| Crystal | Space group | System | Theory | Remark | Quadrupole coupling eQVzz/h of ⁶⁹Ga [MHz] | Net spin on the atom (in its Voronoi cell) [electrons] |
|---|---|---|---|---|---|---|
| beta-gallium oxide | C2/m | magnesium-for-gallium substitution (Mg_Ga), charge +1, spin 1, on the Ga site with 6 O at a mean 2.00 Å, about C1 symmetry, nucleus: Ga with 4 O at 1.81 to 1.92 Å, 1.92 Å from the atom with the most spin | DD-PBE0 on HSE06 geometries | - | 37.7 | -0.006 |
| wurtzite gallium nitride | P63mc | phosphorus–fluorine complex (P_N–F_i), charge 0, spin 1/2, about Cs symmetry, nucleus: Ga with 3 N at 1.91 to 1.93 Å and 1 P at 2.27 Å, 2.27 Å from the atom with the most spin | PBEsol on HSE06 geometries | this charge is never the stable one | 31.0 | 0.110 |
| monoclinic IGZO | P2/m | hafnium–oxygen complex (Hf_In–O_i), Ga and Zn ordered in rows, charge 0, spin 1/2, on the In site with 6 O at a mean 2.19 Å, about Cs symmetry, nucleus: Ga with 5 O at 1.87 to 2.16 Å, 4.45 Å from the atom with the most spin, mean of 2 alike | r²SCAN on HSE06 geometries | this charge is never the stable one | 10.2 | 0.000 |